Co₄CuPt₃Ni₆ [P1, No. 1]
functional: MACE-MPA-0 (machine-learned potential)
bulk modulus: 206 GPa

LiSn3BiTe5 [R3m], (11-20) surface, 6.6 Å film
functional: N12
remark: doubtful: it includes the strain energy of another functional's geometry
surface energy: 0.30 J/m2

ordered SnS₁.₂Se₀.₈, 2D sheet
functional: DFT (PBEsol)
ionization energy: 6.16 eV

NiPd₅Sn₈ [P1, No. 1]
functional: DFT (r2SCAN)
volume: 20.1 Å³/atom